First-principles data

compound	space group	system	theory	remark	result
ZrCoSi	P4/nmm	(100) surface plane, 13.0 Å thin film	r²SCAN+rVV10	-	density of states within about 0.2 eV of the Fermi level 0.643 states/eV per atom
Ta5Mo4Ni	P4/mmm	-	HSE12s	-	density of states within about 0.2 eV of the Fermi level 0.570 states/eV per atom
Zr3TiAs4	P3m1	(11-20) surface, 9.3 Å film	MVS	-	density of states within about 0.2 eV of the Fermi level 0.552 states/eV per atom
Fe10Si	-	(100) film, around 10 angstroms thick, outermost iron swapped out for cobalt	HSE06 hybrid DFT	-	density of states within about 0.2 eV of the Fermi level 0.235 states/eV per atom; spin polarisation near the Fermi level -15.93 %; largest spin moment on one atom 3.233 μB
MnNi5	Cmmm	(010) surface, 20.9 Å film	DFT (PBEsol)	-	density of states within about 0.2 eV of the Fermi level 1.352 states/eV per atom; spin polarisation near the Fermi level -14.60 %; largest spin moment on one atom 3.044 μB
CaPt3Si	I4mm	-	N12	-	density of states within about 0.2 eV of the Fermi level 0.285 states/eV per atom
Pt2PdIn4	R-3m	(10-11) surface plane, 10.8 Å thin film	DFT-LDA	doubtful: the k-mesh, or the interpolation on it, may be too coarse	density of states within about 0.2 eV of the Fermi level 0.414 states/eV per atom
BaNiGa2	Cmcm	-	HSE06 hybrid DFT	-	density of states within about 0.2 eV of the Fermi level 0.464 states/eV per atom
Sc3Se	Cmcm	-	DFT (PBEsol)	-	density of states within about 0.2 eV of the Fermi level 1.027 states/eV per atom
Ta2WB2	P4/mbm	-	vdW-DF3-opt1	-	density of states within about 0.2 eV of the Fermi level 0.234 states/eV per atom
β-TcCl3	-	-	r2SCAN meta-GGA	-	density of states within about 0.2 eV of the Fermi level 0.820 states/eV per atom
V7Sn	I4/mmm	(100) surface plane, 8.5 Å thin film	r2SCAN meta-GGA	-	density of states within about 0.2 eV of the Fermi level 1.328 states/eV per atom
NbCo3Al2	P4/mmm	(101) surface plane, 10.6 Å thin film	DFT (PBEsol)	-	density of states within about 0.2 eV of the Fermi level 0.711 states/eV per atom
orthorhombic CaNbO3	-	(100) surface plane, 11.3 Å thin film	r2SCAN meta-GGA	-	density of states within about 0.2 eV of the Fermi level 0.422 states/eV per atom
CaPdCuGa	R3m	-	rMS-RPBEl	-	density of states within about 0.2 eV of the Fermi level 0.455 states/eV per atom; mean Fermi velocity 7.355 10⁵ m/s
YAlSi	I41md	(110) surface plane, 5.7 Å thin film	r2SCAN meta-GGA	-	density of states within about 0.2 eV of the Fermi level 0.468 states/eV per atom
Y3AlSe2	Immm	(001) surface plane, 19.0 Å thin film	HSE06 hybrid DFT	-	density of states within about 0.2 eV of the Fermi level 0.193 states/eV per atom
BaAg2Al	R-3m	(11-20) surface plane, 11.4 Å thin film	r2SCAN meta-GGA	-	density of states within about 0.2 eV of the Fermi level 0.724 states/eV per atom
Y2PtTe	R3m	(11-20) surface plane, 12.4 Å thin film	r²SCAN+SOC	-	density of states within about 0.2 eV of the Fermi level 0.356 states/eV per atom
Ru4Ir4Ni	I4/mmm	(110) surface plane, 11.3 Å thin film	DFT (PBEsol)	-	density of states within about 0.2 eV of the Fermi level 1.179 states/eV per atom
Cu2Al	P-3m1	-	HISS	-	density of states within about 0.2 eV of the Fermi level 0.173 states/eV per atom
CaMgAu2	R-3m	(11-20) surface, 9.3 Å film	r2SCAN meta-GGA	-	density of states within about 0.2 eV of the Fermi level 0.410 states/eV per atom
MoMnIrSi	F-43m	-	r²SCAN+rVV10	doubtful	density of states within about 0.2 eV of the Fermi level 0.281 states/eV per atom; mean Fermi velocity 3.496 10⁵ m/s; spin polarisation near the Fermi level 67.60 %; largest spin moment on one atom 3.085 μB
HfGeTe	-	(100) film, around 10 angstroms thick, outermost germanium swapped out for silicon	HSEsol+SOC	-	density of states within about 0.2 eV of the Fermi level 0.245 states/eV per atom